Computed values

substitutional antimony on an molybdenum site in a-Mo2C, avg. over sites / PBEsol on r²SCAN geometries (remark: not checked against measurements; a learned potential made the glass; some hops differ from the host atom's; sites were chosen for an easy hop of the host's atom) / binding energy to a neighbouring Mo vacancy (positive if they attract): 0.64 eV
cubic Y2O3 (Ia-3), Cu on Y's site, charge +2, spin 1, on the Y site with 6 O at a mean 2.28 Å, about C1 symmetry, nucleus: O with 1 Cu at 1.90 Å and 3 Y at 2.30 to 2.51 Å, 2.94 Å from the atom with the most spin / PBEsol on HSE06 geometries (remark: a lower, rearranged state exists) / isotropic ¹⁷O hyperfine coupling a: -2.90 MHz / axial ¹⁷O hyperfine coupling b (A∥ = a + 2b): -5.62 MHz / quadrupole coupling eQVzz/h of ¹⁷O: -6.67 MHz / net spin on the atom (in its Voronoi cell): 0.071 electrons
zirconium oxide ZrO2 (P4_2/nmc), La at the Zr position (La_Zr), at the chemical-potential limit giving the lowest formation energy, Δμ(La) = -8.09 eV, Δμ(Zr) = -8.96 eV (elemental references) / r²SCAN with HSE06 band edges (remark: not checked against measurements) / formation energy with Fermi level at valence band top (charge +1): 1.02 eV
diamond cubic Si, Se–Ni defect pair (Se_Si–Ni_i), charge +1, spin 1/2, about Cs symmetry, nucleus: Si with 3 Si at 2.33 to 2.35 Å and 1 Se at 2.46 Å, 4.14 Å from the atom with the most spin / HSE (remark: probably depends on the cell's size; the isotropic part lacks core polarization) / isotropic ²⁹Si hyperfine coupling a: -18.2 MHz / axial ²⁹Si hyperfine coupling b (A∥ = a + 2b): -11.0 MHz
Al(CH3)3* → Al(CH3)2* + CH3* on F-precovered, Al-terminated Al3Ti(110) (15.0 F/nm²), surface cell area 1.4 nm² / RPBE//rev-vdW-DF2 (remark: the surface itself rearranges; the layer rearranges into a lower form than its reference; the layer has a lower arrangement that the search missed; the saddle has no imaginary mode on a rigid slab; may include a further rebuilding of the surface; the saddle is mainly another motion than the bond's breaking) / reverse activation barrier from the separately adsorbed products: 2.40 eV
hydrogenated amorphous silicon carbonitride (SiCN:H) with 21% H (modelled as Si46N32C26H28), reaction Si-H + HCl → Si-Cl + H2 of one molecule with one Si-H bond, at one 1.49 Å bond picked for a low transition state and for a low product, with the attacked Si bonded to 1 H, 2 N and 1 C, and the leaving H to 1 Si / PBE0-D3(BJ) on r²SCAN+rVV10 geometries (remark: the same calculation in r2SCAN+rVV10 missed its lab check on reaction energies; the glass is a bond-switching model; this glass's gap and easiest reactions may be those of defects) / reaction energy (from the free gas and the empty glass, with the by-product removed to the gas, negative if favourable): -1.18 eV
wurtzite ZnO (P6_3mc), Sc–vacancy defect pair (Sc_Zn–V_Zn), lowest-energy structure on the migration pathway / HSE (remark: a rival form or path lies close; not checked against measurements) / lowest principal value of the elastic dipole (positive if it expands the crystal) (charge -1, Fermi level at the valence band top): -0.7 eV / middle principal value of the elastic dipole (positive if it expands the crystal) (charge -1, Fermi level at the valence band top): 4.5 eV / highest principal value of the elastic dipole (positive if it expands the crystal) (charge -1, Fermi level at the valence band top): 5.2 eV
H–H bond breaking (H2* → 2 H*) on Mo(321) at an acac precoverage of 2.4 per nm², 1.67 nm² cell, acac: acetylacetonate / optB88-vdW//rev-vdW-DF2 (remark: the same calculation in rev-vdW-DF2 missed its lab check on clean surfaces' barriers) / reverse activation barrier from the separately adsorbed products: 1.21 eV / energy of the transition state relative to the gas-phase reactant: -0.26 eV
bare, unpassivated (110) InP, Mo atom (bonded to 2 O and 2 Cl, and to P of the surface) of intact adsorbed MoO2Cl2, at a coverage of 0.68/nm² / r²SCAN on r²SCAN+rVV10 geometries / Bader charge of Mo (ground state): 2.31 e
single palladium atom adsorbed on a suspended GaS monolayer / rev-vdW-DF2 / most stable charge with Fermi level in mid gap: 0.00 e
niobium nitride Nb4N3 (I4/mmm), Ga at the N position (Ga_N), most stable of the symmetry-inequivalent sites / r²SCAN (remark: not checked against measurements) / solution energy (against bulk Ga and N2): 6.37 eV
diamond-cubic Ge (Fd-3m), Mn on Ge's site, at the measured lattice, charge -2, spin 5/2, about Td symmetry, nucleus: Ge with 4 Ge at 2.44 to 2.45 Å, 6.19 Å from the atom with the most spin, mean of 12 alike / HSE (remark: the isotropic part lacks core polarization) / isotropic ⁷³Ge hyperfine coupling a: -1.40 MHz / axial ⁷³Ge hyperfine coupling b (A∥ = a + 2b): -0.08 MHz
alpha-Al2O3 (R-3c), Na at the Al position (Na_Al), charge -1, spin 1/2, about C1 symmetry, nucleus: O with 4 Al at 1.87 to 2.00 Å, 2.78 Å from the atom with the most spin / DD-PBE0 on HSE06 geometries / isotropic ¹⁷O hyperfine coupling a: -2.98 MHz / axial ¹⁷O hyperfine coupling b (A∥ = a + 2b): -3.02 MHz / quadrupole coupling eQVzz/h of ¹⁷O: 1.88 MHz / net spin on the atom (in its Voronoi cell): 0.015 electrons
aqueous cleavage of the Si-O bond of SiH2(SiH3)-OH (a cluster model of silicon) by F⁻, extra explicit waters: 3, etchant: 1 M, mechanism: associative / DLPNO-CCSD(T)/CBS//B3LYP-D4 plus ωB97M-V/SMD solvation (remark: this method missed its lab check; rough, as its top isn't a saddle) / log10 of the Eyring rate per bond in s⁻¹ (25 °C, 1 mol/L of etchant): -2.9
a-In–Ga–Zn–O with cation ratio In:Ga:Zn = 3:2:1, O atom (neighbours Ga at 1.87 Å (which has 4 O), In at 2.18 Å (6 O), In at 2.28 Å (6 O), In at 2.31 Å (6 O)), defect-free quenched configuration #5, spectral broadening 1 eV, measured ZnO peak used as the energy calibration standard / LAK with a full core hole on r²SCAN geometries (remark: such values missed their lab check; a learned potential made the glass) / onset of the O K-edge absorption (where the cross-section reaches 0.25 Mb): 532.21 eV / centroid of the O K-edge absorption (over 528 to 548 eV): 538.46 eV / peak energy of the O K-edge absorption (1st of 2 peaks): 534.0 eV / peak energy of the O K-edge absorption (2nd of 2 peaks): 538.3 eV
amorphous gallium-zinc oxide (1:2 Ga:Zn), Zn atom (bonded to 4 O; 3.96 Å from the defect) at an O vacancy holding one H (charge -1; as H on metal; the missing O was bonded to 1 Ga and 3 Zn; nearest metals Ga at 1.7 Å, Zn at 1.9 Å, Zn at 2.1 Å, Zn at 2.3 Å and Ga at 3.5 Å) / r²SCAN (remark: such values missed their lab check; a learned potential made the glass; metals trap two of the electrons, and in HSE06 such forms are almost never as stable as charge +1) / quadrupole coupling C_Q of ⁶⁷Zn: 15.2 MHz / field-gradient asymmetry η: 0.56
GaF3(01-12) with an extra GaF3 formula unit, ligand transfer F* + HCl → Cl* + HF, which hands Cl to the added Ga atom (originally bonded to 6 F), 2.01 nm² surface cell / r²SCAN+rVV10 (remark: a surface atom is also pulled from its site; the product has a lower form) / length of the new Cl-Ga bond in the product: 2.08 Å
pristine monoclinic HfO2(001), surface Hf atom (bonded to 5 O, and to F and Xe of the adsorbate; 1.0 Å below the adsorbate-free surface's top heavy atom) beside reacted XeF2 (split into Xe (on Hf) and 2 × F (on Hf)), at a coverage of 0.95/nm² / HSE06 ΔSCF on r²SCAN+rVV10 geometries (remark: its lab check passed, but had no case like this; the surface is metastable, as it has a lower form; its calibration, in a metal, may not carry over; other products may be lower; less sure for a transition metal in a compound) / core-level Hf 4f7/2 binding energy (from the vacuum level of the adsorbate-free surface, calibrated to one measured line): 22.37 eV
one sulfur atom introduced into the amorphous Ru50Ta50 structure, in one cell, at the most stable site, with nearby atoms Ru 2.26, Ru 2.27, Ru 2.36, Ta 2.36, Ta 2.52, Ta 2.53, Ru 2.63 Å away / r²SCAN (remark: a learned potential made the glass) / Bader charge of S: -1.02 e / rough partial volume of S: 11.8 Å³ / largest displacement of a host atom (one of Ta): 0.53 Å
bare TiN(100), ordered monolayer of the carboxylic acid C8H8O2 (R-COOH → RCOO* + ½ H2, R = benzyl), 4.48 molecules per nm², 2 per cell / r²SCAN+rVV10 on rev-vdW-DF2 geometries (remark: not checked against measurements) / reaction energy per molecule (from the uncoated surface and the gas, negative if favourable): -2.94 eV / work function of the uncoated surface: 2.78 eV
bare, unpassivated (10-10) GaN, C atom (bonded to 3 H and C; one of 2 alike) of intact adsorbed iPrOH, at a coverage of 1.01/nm² / r²SCAN+rVV10 (remark: at best metastable, as a reacted form is lower) / bond length C-H: 1.09 Å / bond length C-C: 1.51 Å / height above the adsorbate-free surface's top heavy atom: 3.1 Å
a free-standing (111) film of 6 cation layers cut from polar orthorhombic (Pca21) Hf0.5Zr0.5O2, polar axis c, Hf and Zr in alternate planes, 1×2 cell, with 2 × (OH⁻ added on the positive face and H⁺ added on the negative face), doped with 2 Y for Hf and 1 O vacancy per 91 Å² cell, dopants in the outermost cation layer at the polarization's positive face / LDA on r²SCAN+rVV10 geometries (remark: not checked against measurements; includes a lasting rearrangement of the host; sensitive to the arrangement of H) / change on doping in the vacuum-level step (polarization's positive face minus polarization's negative face): -0.24 eV
α-quartz SiO2(0001) with 9.7 geminal silanols per nm², etch step (*O)SiF3 + CH3F(g) → *OCH3 + SiF4(g) (CH3F breaking the last Si-O back bond; once the site has reacted with 1 HF), 1.44 nm² cell / HSE06-D3(BJ)//r²SCAN+rVV10 (remark: not checked against measurements) / adsorption energy before reaction (negative if bound): -0.35 eV / reaction energy (from the separated reactants to the separated products, at the best site found): 0.17 eV
gas-phase protolysis Ni(CH2CHCH2)Cp + PH3 → Ni(PH2)Cp + CH3CHCH2 / ωB97M-V//ωB97X-D3(BJ) (remark: this method missed its lab check on transition metals' reaction enthalpies) / reaction enthalpy at 298 K: 35.8 kJ/mol / Gibbs energy of reaction at 100 °C and 1 bar: 11.1 kJ/mol / Gibbs energy of reaction at 200 °C and 1 bar: 4.7 kJ/mol / Gibbs energy of reaction at 300 °C and 1 bar: -1.6 kJ/mol / Gibbs energy of reaction at 400 °C and 1 bar: -7.9 kJ/mol